DFT results

1. Ni4NbV3 (I4/mmm): HSE (remark: without LO-TO splitting) top optical phonon 336 cm⁻¹
2. V₂Mn (I4/mmm, no. 139), biaxially strained by -1.5% in the (110) plane: PET-OMat-S (machine-learned potential) energy relative to the unstrained cell 5.768 meV/atom, mean in-plane stress, positive in tension -5.106 GPa
3. AgHg₂BSe₃S (Pmn2₁, no. 31): r²SCAN hole mass (harmonic mean over directions) 0.209 m_e, highest zone-centre vibration of the computed cell 634.9 cm⁻¹, energy of mixing from AgHg2BS4 and AgHg2BSe4 in the Pmn21 structure -5.305 meV/atom
4. Ba₂LaNbO₆ (I4/m, no. 87), ε_[100] = -1.6%, uniaxial: HSE (remark: without LO-TO splitting) top optical phonon 786 cm⁻¹
5. ordered BaSe₀.₂₅Te₀.₇₅ (Pmmm, no. 47): HISS+SOC calculated smallest direct gap 2.321 eV
6. Ge₂Si (I4̄m2, no. 119): r²SCAN calculated smallest direct gap 0.717 eV
7. AlB₂N₃ (Cm, no. 8): HSE calculated smallest direct gap 4.617 eV
8. Zn₆SeTe₅ (P4̄m2, no. 115): TASK hole mass (harmonic mean over directions) 0.296 m_e
9. Ca2Pt5AuAl4 (Cmmm), +0.75% uniaxial strain along [001]: GGA-PBEsol (remark: doubtful) density of states within about 0.4 eV of the Fermi level 0.315 states/eV per atom
10. Bi2O2S (Pnnm): PET-MAD-S 1.6 (machine-learned potential) lowest optical phonon at the zone centre (negative if imaginary) 15.39 cm⁻¹
11. MgCd₂S₂Se (Imm2, no. 44), pressure: 1 GPa: HSE calculated smallest direct gap 2.446 eV
12. InAl₃N₃P (Pm, no. 6): r²SCAN shortest distance from P to its first shell of neighbours 2.256 Å, longest distance from P to its first shell of neighbours 2.339 Å
13. ordered PbGeSe₀.₅S₀.₅Te (Pm, no. 6): BLYP (remark: doubtful) mean electron mass 0.58 electron masses
14. CsPbGaCl6 (P312): GGA-PBEsol (remark: without LO-TO splitting) top optical phonon 267 cm⁻¹
15. Nb₂TiSnS₈ (P1̄, no. 2): HISS density of states within about 0.4 eV of the Fermi level 0.309 states/eV per atom
16. ZnTiO₃ (Cmc2₁, no. 36): r²SCAN hole mass (harmonic mean over directions) 1.838 m_e, energy relative to the R-3 structure 60.70 meV/atom
17. La₂YRh₃C₆ (C2, no. 5): GGA-PBEsol (remark: doubtful: it relaxed to a cell whose proportions differ from the given one's by over 8%) bulk modulus 153 GPa
18. LaYS₂ (R3m, no. 160): PET-OMat-S (machine-learned potential) elastic constant C44 57.95 GPa, Poisson's ratio (Hill average) 0.264, longitudinal speed of sound in a polycrystal 5.209 km/s, transverse speed of sound in a polycrystal 2.949 km/s, elastic Debye temperature 340.5 K
19. Sc₃In₂YN₆ (Amm2, no. 38): GGA-PBEsol transverse speed of sound in a polycrystal 4.443 km/s, elastic Debye temperature 636.8 K
20. FeGa₂S₄ (P4̄2m, no. 111): PBEsol+DMFT (remark: not the ground state) largest lasting moment of a d shell in the paramagnet 3.758 μB, largest instantaneous moment of a d shell 3.800 μB
21. B₄NPAs₂ (P4̄m2, no. 115): GGA-PBEsol calculated smallest direct gap 0.266 eV
22. V₃Cr₂W₇ (Immm, no. 71), +3.6% biaxial strain in (100), no Poisson relaxation: r²SCAN lowest optical phonon at the zone centre (negative if imaginary) 105.7 cm⁻¹
23. MgSn2ZnSe4 (P-42m): HSEsol calculated smallest direct gap 1.151 eV, hole mass (harmonic mean over directions) 0.411 m_e
24. ZrGe (Cmcm): GGA-PBEsol (remark: without LO-TO splitting) top optical phonon 255 cm⁻¹